Calculated properties

Crystal	Space group	Method	net spin moment [μB per atom]
BiSrZr	P4/nmm, no. 129	r²SCAN+rVV10	0.00
Co$_{9}$FeTa$_{2}$	P4/mmm, no. 123	r²SCAN	1.03
Mg$_{3}$PdSc$_{4}$	P4/mmm, no. 123	r²SCAN	0.00
NP$_{3}$V$_{5}$	P6$_{3}$/mcm, no. 193	r²SCAN	0.00
AuBiZr$_{6}$	I4/mmm, no. 139	r²SCAN	0.00
F$_{8}$Mn$_{2}$MoNa	Cmmm, no. 65	r²SCAN+U	0.58
HfSn$_{4}$V$_{6}$	R$\bar{3}$m, no. 166	r²SCAN	0.03
Ni$_{3}$S$_{3}$SeV	R3m, no. 160	r²SCAN	0.37